Computed values

Ga3Al3Sb2P4 (Cm) by r2SCAN (remark: doubtful: it includes the strain energy of another functional's geometry) => mixing energy relative to GaAlP₂ and GaAlSb₂ in the Cm structure 37.18 meV per atom